{"formula": "ScHfRuIr", "sg": "#216", "xc": "r2SCAN", "states at the Fermi level [per eV per atom]": 0.20}
{"formula": "YPtIn2", "sg": "Cmcm", "xc": "r2SCAN", "states at the Fermi level [per eV per atom]": 0.36}
{"formula": "Zr6Zn5Sn", "sg": "#71", "xc": "r2SCAN", "states at the Fermi level [per eV per atom]": 0.71}
{"formula": "CaAu10Zn2", "sg": "#69", "xc": "r2SCAN", "states at the Fermi level [per eV per atom]": 0.27}
{"formula": "Y2Au3Al", "sg": "#69", "xc": "r2SCAN", "states at the Fermi level [per eV per atom]": 0.62}
{"formula": "MoICl3", "sg": "Cc", "xc": "r2SCAN+U+rVV10", "states at the Fermi level [per eV per atom]": 0.13}
{"formula": "Zr6IrGa2", "sg": "P-62m", "xc": "r2SCAN", "states at the Fermi level [per eV per atom]": 1.13}
{"formula": "Pt2Cu3Au3", "sg": "#71", "xc": "r2SCAN", "states at the Fermi level [per eV per atom]": 0.41}
{"formula": "Ca2CuIn3", "sg": "#8", "xc": "r2SCAN", "states at the Fermi level [per eV per atom]": 0.42}
{"formula": "PdPt15Cu4", "sg": "#123", "xc": "r2SCAN", "states at the Fermi level [per eV per atom]": 0.85}
{"formula": "Sc3Rh4", "sg": "#148", "xc": "r2SCAN", "states at the Fermi level [per eV per atom]": 0.56}
{"formula": "Ca2IrCuGa", "sg": "#44", "xc": "r2SCAN", "states at the Fermi level [per eV per atom]": 0.44}
{"formula": "Nb3Be3Ga2", "sg": "Cmcm", "xc": "r2SCAN", "states at the Fermi level [per eV per atom]": 0.28}
{"formula": "LiV2B6", "sg": "P6/mmm", "xc": "r2SCAN", "states at the Fermi level [per eV per atom]": 0.28}
{"formula": "CaPt2Sn4", "sg": "#62", "xc": "r2SCAN", "states at the Fermi level [per eV per atom]": 0.42}
{"formula": "Ta3Mn4Al", "sg": "#123", "xc": "r2SCAN", "states at the Fermi level [per eV per atom]": 0.33}